Within r2SCAN+rVV10, the (100) face of SnCd2As4 [Pnma, #62] (top layer As, then Cd2SnAs) is found to have a tensile surface stress averaged over directions of 0.5 N/m.

The (102) face of CuBa2F6 [I4/mmm, #139] (top layer a half layer of F, then Ba) was studied in DFT-r2SCAN, where its empty surface states below conduction bottom equals 0.44 eV and its tensile surface stress averaged over directions equals 0.7 N/m.

The (11-1) surface of two-layer pseudowollastonite (CaSiO3) [C2/c] (ending in O over SiO, O and Ca, from the bulk band edges) was studied in DFT-HSE06, where its electron affinity equals 1.58 eV.

Within DFT-r2SCAN, the (101) face of Ni2SrGe2 [I4/mmm, #139] (top layer Ge, then Ni) is found to have a work function of 4.34 eV.

Within r2SCAN+rVV10, a neutral Sb vacancy defect in Ni2SbTe2 [P63/mmc, #194] (Sb-rich) is found to have a unrelaxed formation energy of 2.73 eV and a change of net moment of 0.0 μB.

Cl on S's site in GaS [P-6m2] (site 2i at 2/3 1/3 0.15) was studied in r2SCAN+rVV10 with HSE06 band edges, where its transition level above valence band (+1/0) equals 1.61 eV, its transition level below conduction band (+1/0) equals 0.78 eV, its transition level above valence band (0/-1) equals 1.69 eV and its transition level below conduction band (0/-1) equals 0.70 eV.

A Zn interstitial defect in α-Al2O3 (growth conditions most conducive to defect formation) was studied in r2SCAN with HSE06 band edges (remark: further charges may be stable), where its formation energy with Fermi level at valence band top (charge +2) equals -2.67 eV, its formation energy with Fermi level at valence band top (charge +1) equals 4.12 eV, its formation energy with Fermi level at valence band top (charge 0) equals 10.69 eV, its formation energy with Fermi level at valence band top (charge -1) equals 18.45 eV, its formation energy with Fermi level at valence band top (charge -2) equals 26.04 eV and its formation energy with Fermi level at valence band top (charge -4) equals 43.09 eV.

Within DFT-r2SCAN, the (101) surface of Sr2CaBN3 [P4/mmm] (ending in half a plane of Ca over Sr) is found to have a tensile surface stress averaged over directions of -0.8 N/m.

Within DFT-HSE06, Te migration by the vacancy mechanism in Si (diamond-cubic, on Si's site, paired with a vacancy of Si, charge 0, unpaired electrons: 2) (remark: If the spin changes on the way, to 0 unpaired electrons, the barrier in r2SCAN could be as low as 1.95 eV; If the spin changes on the way, to 0 unpaired electrons, the barrier in HSE06 could be as low as 1.97 eV; this method missed its lab check) is found to have a migration barrier (in all three dimensions) of 2.17 eV.

A Sb dopant on a Ge site in GeSi3 [P-4m2, #115] (growth conditions most conducive to defect formation) was studied in r2SCAN with HSE06 band edges (remark: further charges may be stable), where its formation energy with Fermi level in mid gap equals 0.68 eV.

Ag vacancy (Vac_Ag) diffusion in AgH3C5O3S [P-1, #2] (ion charge: 1, path: the easiest) was studied in r2SCAN on a learned potential's paths, where its migration barrier equals 0.59 eV.

Within DFT-r2SCAN, the (150) face of MnSmSi2 [Cmcm, #63] (top layer Mn, then 2 Si) is found to have a work function of 3.81 eV.

A Mg dopant on a Sc site in wolframite-type NbScO4 was studied in DFT-HSE06 (remark: further charges may be stable), where its transition level above valence band (+3/+1) equals 0.90 eV, its transition level below conduction band (+3/+1) equals 4.31 eV, its transition level above valence band (+1/-1) equals 0.99 eV and its transition level below conduction band (+1/-1) equals 4.22 eV.

Within DFT-r2SCAN, BiYO4 [C2/c, #15] is found to have a calculated least direct gap with spin-orbit coupling of 1.37 eV.

The (110) face of copper metaborate CuB2O4 (top layer O, then CuBO, from the bulk band edges) was studied in DFT-r2SCAN, where its ionization potential equals 7.54 eV.

A H interstitial defect in Cd2MgS3 [Imm2, #44] was studied in DD-RSH-CAM, where its transition level above valence band (+1/-1) equals 2.81 eV and its transition level below conduction band (+1/-1) equals 0.69 eV.

The (100) surface of CaMoO3 [P21/c] (ending in O over Mo and O and, on the other side, ending in CaO over O) was studied in r2SCAN+U, where its mean surface energy equals 1.32 J/m², its empty surface states below conduction bottom equals 0.51 eV and its mean tensile surface stress averaged over directions equals 1.1 N/m.

The (0001) face of B6C [R-3m, #166] (top layer 3 B, then C) was studied in DFT-r2SCAN, where its outer atoms move out from slab middle (B) equals -0.34 Å.

Al on Hf's site next to Mg on Hf's site in HfZrO4 [Pc] (an ordered alloy) was studied in DFT-HSE06 (remark: shallow levels aren't counted), where its lowest stable charge equals -3 e.

Within r2SCAN with HSE06 band edges, a Ni dopant on a Cu site in Ga2Cu2Se3S [C2, #5] (growth conditions most conducive to defect formation) is found to have a formation energy with Fermi level in mid gap of 0.47 eV.

The (101) surface of Hg2SnSiP4 [I-4] (ending in half a plane of P over Hg, P and Sn, from the bulk band edges) was studied in DFT-HSE06, where its electron affinity equals 3.85 eV.

Within DFT-r2SCAN, a complex of a Si dopant on an In site and a Zr dopant on an In site in bixbyite In2O3 is found to have a binding energy (positive if they attract) (Si_In(+1) + Zr_In(+1) → Si_In–Zr_In(+2)) of -0.11 eV.

The (100) face of GaPdY [Pnma, #62] (top layer Y, then Ga) was studied in DFT-r2SCAN, where its tensile surface stress averaged over directions equals 0.6 N/m.

Within r2SCAN with HSE06 band edges, an O vacancy defect in GeTa2O6 [Cc, #9] (4a position with (x, y, z) = (0.42, 0.42, 0.08)) is found to have a transition level above valence band (+2/+1) of 2.10 eV, a transition level below conduction band (+2/+1) of 1.20 eV, a transition level above valence band (+1/0) of 2.23 eV and a transition level below conduction band (+1/0) of 1.06 eV.